We ran rev-vdW-DF2 on r2SCAN+rVV10 geometries on the reaction Si-O + HCl → Si-Cl + H-O of one molecule with one Si-O bond in non-crystalline Zn2SiO4 (one scissile bond (1.63 Å, chosen for a low TS), attacked Si center bound to 4 O, leaving-group O to 1 Si and 2 Zn at 98° and 110° to the scissile bond) (remark: the same calculation in r2SCAN+rVV10 missed its lab check on reaction energies; a learned potential made the glass; other bonds change too; the search is unsure in glasses with a metal; the molecule splits at another bond first) and found that its reaction energy (from the free gas and the empty glass, negative if favourable) is 1.60 eV. We ran r2SCAN+rVV10//rev-vdW-DF2 on the dissociation of adsorbed CH3CH(CH3)O into adsorbed CH3CHCH3 and O on Si/Ti-terminated C54 TiSi2(131) (a < b < c setting) (remark: not checked against measurements) and found that its reaction energy (each species adsorbed separately) is -1.08 eV. When the reaction (Cp)* → cyclo[CCHCHCHCH]* + H* on Ni-terminated δ-Ni2Si(100) (axes b < a < c) precovered with 15.3 Si per nm² (supercell area of 1.05 nm²) is calculated with rev-vdW-DF2 (remark: not checked against measurements; the surface itself rearranges), the reaction energy (each species adsorbed separately) is 0.03 eV. We ran optB88-vdW//rev-vdW-DF2 on the elementary step CH2NH2* + * → CH2NH* + H* on Ni2Al3(10-11) with Al termination (remark: not checked against measurements) and found that its reaction energy (each species adsorbed separately) is -0.43 eV. We ran r2SCAN+rVV10 on the etch step (*Si)(*SiH)2SiH + F2(g) → (*Si)(*SiH)2SiF + HF(g) (F2 replacing H) on Si(110) surface with each topmost Si atom bonded to one H atom (cell area 1.25 nm²) (remark: not checked against measurements) and found that its reaction energy (from the separated reactants to the separated products) is -6.65 eV. We ran r2SCAN+rVV10//rev-vdW-DF2 on the reaction of adsorbed NH3 with adsorbed I to give adsorbed NH2 and adsorbed HI on Mo(321) pre-covered with 6.3 I atoms per nm² (supercell area of 1.11 nm²) (remark: not checked against measurements; an adsorbed state may be short-lived) and found that its reaction energy (each species adsorbed separately) is 1.23 eV. We ran PBE0-D3(BJ) on r2SCAN+rVV10 geometries on the reaction Si-O + H2S → Si-SH + H-O of one molecule with one Si-O bond in methyl-terminated OSG (SiCOH) with Me/Si = 1.0 (Si22C22O33H66 cell) (minimum from a search over such bonds) (remark: the same calculation in r2SCAN+rVV10 missed its lab check on reaction energies; the glass is a bond-switching model) and found that its reaction energy (from the free gas and the empty glass, negative if favourable) is -0.02 eV. We ran optB88-vdW//rev-vdW-DF2 on the reaction Ti(CH3)(Cp)* → Ti(CH3)* + (Cp)* on Si/Ti-terminated Ti5Si3(0001) (remark: this method puts whole depositions too far uphill; the program warned about an electronic state) and found that its reaction energy (each species adsorbed separately) is 0.28 eV. When the elementary step AlCl3* → AlCl2* + Cl* on the Al/Cu-terminated θ-CuAl2(101) surface is calculated with RPBE//rev-vdW-DF2 (remark: this method puts whole depositions too far uphill), the reaction energy (each species adsorbed separately) is 0.02 eV. We ran rev-vdW-DF2 on the dissociation of adsorbed CH3N(CH)CHC(CH2)O into adsorbed CH3NCHC(CH2)O and CH on Ni/Si-terminated NiSi(010) (lattice parameters b < a < c) (remark: not checked against measurements) and found that its reaction energy (each species adsorbed separately) is -0.68 eV. We ran optB88-vdW//rev-vdW-DF2 on the surface reaction ZrBr4* + SiH3* → ZrBr3* + SiH3Br* on an Si-terminated (021) slab of ZrSi2 (axes c < a < b) (remark: this method puts whole depositions too far uphill) and found that its reaction energy (each species adsorbed separately) is 0.82 eV. We ran rev-vdW-DF2//r2SCAN+rVV10 on the reaction Et* + H* → C2H6 (ligand's removal by adsorbed hydrogen; following C2H6 → Et* + H*) on unpassivated W(110) surface (1.13 nm² supercell) (remark: not checked against measurements) and found that its reaction energy (to the separated products) is 1.00 eV, its reaction energy (to the adsorbed products, before desorption) is 0.77 eV and its desorption energy of the gaseous product is 0.24 eV. We ran HSE06-D3(BJ)//r2SCAN+rVV10 on the reaction AsH2* + H* → AsH* + H2(g) (elimination from an adsorbed fragment; the group's H leaves with the other site's H) at two bonded surface atoms (Ge-AsH2 and Ge-H) on otherwise H-covered Si(110) (1.25 nm² cell) (remark: not checked against measurements; the path's product lies well above the lowest) and found that its reaction energy (to the separated products) is 1.84 eV, its reaction energy (to the adsorbed products, before desorption) is 1.77 eV and its desorption energy of the gaseous product is 0.07 eV. We ran rev-vdW-DF2 on the reaction RuO(cymene)* → RuO* + cymene* on Ru(10-11) (cymene: p-cymene) (remark: this method puts whole depositions too far uphill; an adsorbate's ring lies on the surface, and has nearly left its metal) and found that its reaction energy (each species adsorbed separately) is -0.37 eV. We ran rev-vdW-DF2 on the reaction of adsorbed hfac with adsorbed HCOOH to give adsorbed Hhfac and adsorbed HCOO on Rh(100) (Hhfac: hexafluoroacetylacetone (enol), hfac: hexafluoroacetylacetonate) (remark: not checked against measurements) and found that its reaction energy (each species adsorbed separately) is -0.69 eV. We ran RPBE//rev-vdW-DF2 on the elementary step acac* → CH3CCHC(CH3)O* + O* on CoSi2(110) terminated by both Co and Si (acac: acetylacetonate) (remark: not checked against measurements) and found that its reaction energy (each species adsorbed separately) is -1.21 eV. We ran rev-vdW-DF2 on the reaction SiH2Cl2* → SiH2Cl* + Cl* on Ru/Si-terminated CsCl-type RuSi(110) precovered with 7.2 Cl per nm² (0.97 nm² cell) (remark: not checked against measurements; the layer rearranges into a higher form than its reference, and a lower one may exist) and found that its reaction energy (each species adsorbed separately) is 0.20 eV. We ran PBE0-D3(BJ) on r2SCAN+rVV10 geometries on the reaction Ti-O + HCl → Ti-Cl + H-O of one molecule with one Ti-O bond in non-crystalline TiO2 (single reaction site chosen for low ETS and low E_product, 2.08 Å bond, first shell of attacked Ti: 5 O, of leaving O: 2 Ti, θ(Ti–O–Ti) = 143°) (remark: the same calculation in r2SCAN+rVV10 missed its lab check on reaction energies; a learned potential made the glass; other bonds change too; the search is unsure in glasses with a metal; the molecule falls apart with no barrier; the attacked bond doesn't fully break) and found that its reaction energy (from the free gas and the empty glass, negative if favourable) is -0.60 eV. We ran optB88-vdW//rev-vdW-DF2 on *Ir(CH2CHCHCH) → *Ir + *CH2CHCHCH on Ir(100) (remark: this method puts whole depositions too far uphill) and found that its reaction energy (each species adsorbed separately) is -0.25 eV. We ran rev-vdW-DF2//r2SCAN+rVV10 on the reaction O-Sn(NMe2)3* + H2O → O-Sn(NMe2)2(OH)* + HNMe2 (co-reactant's ligand exchange; following O-H* + Sn(NMe2)4 → O-Sn(NMe2)3* + HNMe2; the grafted Sn is bonded to two O of the surface) on OH-terminated amorphous InGaZnO4 (6.9 OH/nm²) (1.16 nm² supercell) (remark: not checked against measurements; one patch of a glass that a learned potential made) and found that its reaction energy (from the separated reactants to the separated products, at the best site found) is -0.40 eV. We ran r2SCAN+rVV10//rev-vdW-DF2 on the reaction Al(MeCp)I* → AlI* + (MeCp)* on Al-terminated D023-ZrAl3(110) (remark: this method puts whole depositions too far uphill) and found that its reaction energy (each species adsorbed separately) is 0.20 eV. We ran RPBE//r2SCAN+rVV10 on the ligand transfer F* + Zn(C2H5)2 → C2H5* + ZnF(C2H5), which hands C2H5 to a top Al atom (originally bonded to 4 F and 2 O) on non-crystalline AlOF (1.39 nm² supercell) (remark: not checked against measurements; one site of one small amorphous model; the ligand ends on another atom; the starting site has a lower form) and found that its reaction energy (from the most strongly bound state found to the separated products) is 1.51 eV. We ran r2SCAN+rVV10//rev-vdW-DF2 on the reaction Ta(HN(CH3)2)(N(CH3)2)3N* → Ta(N(CH3)2)3N* + HN(CH3)2* on N-terminated ε-TaN(10-11) (remark: this method puts whole depositions too far uphill) and found that its reaction energy (each species adsorbed separately) is -1.60 eV. We ran HSE06-D3(BJ)//r2SCAN+rVV10 with a ωB97M-V cluster correction on the reaction O-AlMe2* + AcOH → O-AlMe(OAc)* + CH4 (co-reactant's ligand exchange; following O-H* + AlMe3 → O-AlMe2* + CH4; the grafted Al is bonded to one O and one OH of the surface) on hydroxylated α-cristobalite SiO2(101) (single silanols, 4.9 OH/nm²) (cell area 1.63 nm²) (remark: not checked against measurements) and found that its reaction energy (from the separated reactants to the separated products) is -2.03 eV, its reaction energy (from the separated reactants to the adsorbed products, before desorption) is -2.20 eV and its desorption energy of the gaseous product is 0.17 eV. We ran r2SCAN+rVV10//rev-vdW-DF2 on the reaction Al(C2H5)(Cp)* → Al(C2H5)* + (Cp)* on Al/Ru-terminated RuAl(110) (remark: this method puts whole depositions too far uphill; an adsorbate's ring lies on the surface, and has nearly left its metal; the slab's lower magnetic state isn't used) and found that its reaction energy (each species adsorbed separately) is -0.46 eV. We ran rev-vdW-DF2 on the reaction Al(acac)(CH3)* → Al(acac)* + CH3* on Al/Cu-terminated η2-CuAl(001) (axes b < c < a) (acac: acetylacetonate) (remark: this method puts whole depositions too far uphill) and found that its reaction energy (each species adsorbed separately) is 0.61 eV. When the elementary step Hf(NH3)Cl* → Hf(NH3)* + Cl* at the Hf/N-terminated (100) surface of HfN is calculated with RPBE//rev-vdW-DF2 (remark: this method puts whole depositions too far uphill), the reaction energy (each species adsorbed separately) is 0.49 eV. We ran rev-vdW-DF2 on the reaction CF2O* → CFO* + F* on Pt(111) (remark: not checked against measurements) and found that its reaction energy (each species adsorbed separately) is -0.01 eV. We ran rev-vdW-DF2//r2SCAN+rVV10 on the reaction SiH3* + H* → SiH4(g) (recombinative desorption) at an adatom and the nearest rest atom (N-SiH3 and In-H) on otherwise H-terminated InN(0001)-(2×2) with N adatoms (1.30 nm² supercell) (remark: not checked against measurements; a structure isn't fully relaxed; the reference surface relaxed to a lower form) and found that its reaction energy (to the separated products) is 2.85 eV and its desorption energy of the gaseous product is 0.33 eV. We ran r2SCAN+rVV10 on the ligand transfer O* + NbCl5 → O-NbCl4* + Cl*, which hands Cl to a top Al atom (originally bonded to 3 O) on pristine amorphous Al2O3 surface (1.11 nm² supercell) (remark: not checked against measurements; one patch of a glass that a learned potential made) and found that its reaction energy (from the separated reactants to the product) is -2.32 eV. We ran rev-vdW-DF2 on r2SCAN+rVV10 geometries on the reaction Sr-O + NH3 → Sr-NH2 + H-O of one molecule with one Sr-O bond in non-crystalline SrTiO3 (one reaction site selected for a low transition state, bond length 2.41 Å, 7 O on the attacked Sr, 2 Ti and 1 Sr on the leaving O, angles to that bond at O of 106° and 159°) (remark: the same calculation in r2SCAN+rVV10 missed its lab check on reaction energies; a learned potential made the glass; other bonds change too; the search is unsure in glasses with a metal; the attacked bond doesn't fully break) and found that its reaction energy (from the free gas and the empty glass, negative if favourable) is 0.41 eV. We ran r2SCAN+rVV10 on the reaction Si-O + HCl → Si-Cl + H-O of one molecule with one Si-O bond in non-crystalline Si4O5N2 (arithmetic mean across 3 typical bonds) (remark: this method missed its lab check on reaction energies; a learned potential made the glass; many such bonds gave no path; at some sites the attacked bond doesn't fully break) and found that its reaction energy (from the free gas and the empty glass, negative if favourable) is 1.30 eV.